Compound  Symmetry  Case  Functional  Remark  Result  measured
La2Pd3Al2  Cmcm, orthorhombic  -  r²SCAN  -  modulus of rigidity 19 GPa; Young's modulus 53 GPa  -
(221)-oriented A15 Ta3Sn surface  -  -  r²SCAN  -  surface energy γ 2.2 J/m^2  -
(112)-oriented Ni3Pd4 surface  C2/m, monoclinic  -  r²SCAN  -  vacuum work function 4.8 eV  -
Sm3AlS6  Cmc2_1, orthorhombic  -  HSE  4f levels left out  computed E_g 3.0 eV  -
InGa4As5  Imm2  -  r²SCAN+rVV10  -  ρ 5.42 g cm⁻³; energy above the convex hull of competing phases 11 meV per atom; cohesive energy per atom 3.42 eV per atom  -
LiSc4O5  I4/m, tetragonal  -  r²SCAN  -  magnetization M 0.0 Bohr magnetons per atom  -
Cu2MgGeTe4  I-42m, tetragonal  -  r²SCAN  -  largest principal value of the r2SCAN BTE lattice thermal conductivity tensor at 300 K 6.86 W/(m·K)  -
TiMoAs2  P2_1/m, monoclinic  -  r²SCAN  -  ρ 7.27 g cm⁻³; energy above the convex hull of competing phases 39 meV per atom; cohesive energy per atom 4.66 eV per atom; DOS at the Fermi level 0.30 per eV per atom  -
Sc3P2  Pnma  -  r²SCAN+rVV10  -  B_0 102 GPa  -
CuGa2AsTe2  I-4m2, tetragonal  -  r²SCAN  -  electron-phonon coupling strength calculated with r2SCAN at a hole concentration of 0.1 per atom 0.23; r2SCAN logarithmically averaged phonon energy ħω_log at a doping of 0.1 holes per atom 9.5 meV; superconducting T_c from an anisotropic r2SCAN calculation at a hole concentration of 0.1 per atom 0.0 K; superconducting critical temperature T_c at a hole concentration of 0.1 per atom in r2SCAN 0.0 K  -
TiFe6Ga6  Immm, orthorhombic  -  r²SCAN  -  magnetization M 1.1 Bohr magnetons per atom  -
AsTeSe  C2/m  (20-1) surface  r²SCAN+rVV10  -  E_vac − E_VBM 4.8 eV  -
SrZn2O3  Cmc2_1, orthorhombic  -  r²SCAN with the gap of HSE06, with independent particles  -  maximum principal long-wavelength index of refraction 1.87; Wemple–DiDomenico oscillator energy 8.4 eV  -
CsTe4Se2  P1, triclinic  -  r²SCAN+rVV10  -  largest principal value of the r2SCAN BTE lattice thermal conductivity tensor at 300 K 0.28 W/(m·K)  -
Na2MnSiO4 (sodium manganese orthosilicate)  Pc, monoclinic  -  r²SCAN  without LO-TO splitting  highest Γ-point phonon frequency 939 cm-1  -
zinc-blende InSb  F-43m  (100) surface  r²SCAN+rVV10  -  surface energy γ 0.7 J/m^2  -
Ni2PdSi4  C2/m  -  r²SCAN  -  formation energy -0.4 eV per atom  -
ThTa2O7  C2/m  (100) surface  r²SCAN+rVV10  -  surface energy γ 1.1 J/m^2  -
monoclinic aluminium niobate  -  -  HSE  -  V/N 12 A^3/atom  -
HgInPSe  R3m, rhombohedral  -  r²SCAN  -  V/N 27 A^3/atom  -
stannite Cu2ZnSiS4  I-42m  -  r²SCANh  -  computed E_g 2.4 eV  Cu2ZnSiS4 (α): band gap 3.0 eV (approximate value)
Cu2ZnSiSe2S2  Pc, monoclinic  temperature: 300  r²SCAN  -  largest principal value of the r2SCAN BTE lattice thermal conductivity tensor at 300 K 4.85 W/(m·K); average lattice thermal conductivity κ_L at 300 K without isotope scattering (Boltzmann transport equation, r2SCAN) 4.66 W/(m·K); 4ph scattering rate Γ_4ph normalised by the total rate for heat-carrying modes at 300 K (BTE with r2SCAN force constants) 11.1 %; phonon MFP at 50% of cumulative κ_L at 300 K from the Boltzmann transport equation with r2SCAN 172.8 nm; lattice thermal conductivity along the a axis at 300 K from the Boltzmann transport equation with r2SCAN 4.60 W/(m·K); κ_ph(300 K) parallel to b from the Peierls–Boltzmann equation at the r²SCAN level 4.53 W/(m·K)  -
(010)-oriented Hf3Nb2B6 surface  Cmmm, orthorhombic  -  r²SCAN  -  surface energy γ 2.7 J/m^2  -
MgZnS2  P-4m2, tetragonal  -  r²SCAN+rVV10  -  frequency of the lowest-lying optic mode at the zone centre 106 cm-1; maximum zone-center phonon frequency with LO-TO splitting 428 cm-1; average frequency ω_avg of the polar lattice vibrations 299 cm-1  -